{"compound": "the aqueous equilibrium [Cu(H2O)4]⁺ + C9H6NO⁻ ⇌ [Cu(C9H6NO)(H2O)] + 3 H2O", "system": "ligand, in any protonation state: 8-hydroxyquinolinate", "method": "r²SCAN-D4/SMD//B3LYP-D4 with 12 explicit outer waters", "remark": "the same calculation in ωB97M-V/SMD missed its lab check; the method's mean absolute error on like measurements is 2.9 log units", "log K for binding at 25 °C": 10.3}
{"compound": "interstitial H in amorphous In-Sn oxide (In:Sn = 5:1)", "system": "155-atom sample no. 4, Fermi level at the conduction band minimum, against ½H2", "method": "HISS", "remark": "a learned potential made the glass; not checked against measurements; includes a lasting rearrangement of the glass", "formation energy E_f at the most favorable site for OH with two neighboring trapped electrons at charge -1 [eV]": -0.51}
{"compound": "amorphous mixed oxide of indium, gallium and zinc in the atomic proportions 2:1:1", "system": "O atom (bonded to 1 In, 1 Ga and 1 Zn; 2.49 Å from the defect) at interstitial H (charge -1; as a hydroxyl; nearest metals Ga at 2.4 Å, In at 2.5 Å, Ga at 2.7 Å, Zn at 2.7 Å and In at 2.7 Å)", "method": "r²SCAN", "remark": "such values missed their lab check; a learned potential made the glass; metals trap two of the electrons, and in HSE06 such forms are almost never as stable as charge +1; includes a lasting rearrangement of the glass", "¹⁷O C_Q [MHz]": 5.36, "quadrupole asymmetry parameter η": 0.56}
{"compound": "diamond-cubic Ge", "space_group": "Fd3̄m, no. 227", "system": "Sn_Ge–Hᵢ center, at the measured lattice, charge 0, spin 1/2, about C3v symmetry, nucleus: Ge with 1 H at 1.64 Å, 3 Ge at 2.45 Å and 1 Sn at 2.84 Å, 2.84 Å from the atom with the most spin", "method": "DD-PBE0 on HSE06 geometries", "remark": "this charge is never the stable one; sensitive to the k-mesh", "net spin within the atom's Voronoi cell [electrons]": 0.036}
{"compound": "amorphous mixed oxide of indium, gallium and zinc in the atomic proportions 3:1:2", "system": "metal atom (of those within 4 Å) whose 1s level changes most at interstitial H (charge +1)", "method": "LAK on r²SCAN geometries", "remark": "such values missed their lab check; a learned potential made the glass; some sites include a lasting rearrangement of the glass", "absolute ⁶⁷Zn C_Q (mean of 11 sites where that metal is Zn) [MHz]": 22.3, "minimum magnitude of the ⁶⁷Zn quadrupolar coupling constant C_Q over 11 sites where that atom is Zn [MHz]": 8.2, "⁶⁷Zn C_Q magnitude (max of 11 Zn sites) [MHz]": 28.1, "variability (1 SD) in the magnitude of the ⁶⁷Zn QCC (C_Q) across 11 Zn-occupied sites [MHz]": 5.8, "mean abs(C_Q) of ⁶⁷Zn over 7 sites coordinated by 4 O [MHz]": 24.0, "mean abs(C_Q) of ⁶⁷Zn over 4 sites coordinated by 5 O [MHz]": 19.1}
{"compound": "CH₃CH(CH₃)OH* dissociation to CH₃CH(CH₃)O* and H* on the Mo(110) surface at a Cp precoverage of 2.3 nm⁻²", "system": "lateral cell area: 1.75 nm²", "method": "harmonic transition-state theory on rev-vdW-DF2", "remark": "this method missed its lab check on clean surfaces' barriers; any barrier to entering the layer is left out; may be too fast, as any rise to the separated fragments isn't counted", "common logarithm of the reaction probability per surface collision from the gas phase at 300 °C, layer blocking not included": 0.0}
{"compound": "α-Al2O3", "space_group": "R-3c", "system": "interstitial Cu, net spin 1 μB at charge 0 and 0 μB at charge -1, in a metastable form at charge 0", "method": "DD-r²SCAN", "remark": "one charge is never the lowest (negative U); such values missed their lab check", "relaxation energy in charge state 0, from the equilibrium geometry of charge state -1 [eV]": 2.50, "relaxation energy in charge state -1, from the equilibrium geometry of charge state 0 [eV]": 2.19}
{"compound": "amorphous Ga₂O₃ (a-Ga₂O₃)", "system": "O atom (bonded to 3 Ga; 2.32 Å from the defect) at an O vacancy holding one H (charge -1; as H on metal; the missing O was bonded to 3 Ga; nearest metals Ga at 1.7 Å, Ga at 1.7 Å, Ga at 2.0 Å, Ga at 3.3 Å and Ga at 3.3 Å)", "method": "LAK on r²SCAN geometries", "remark": "such values missed their lab check; a learned potential made the glass; metals trap two of the electrons", "¹⁷O C_Q [MHz]": 6.13}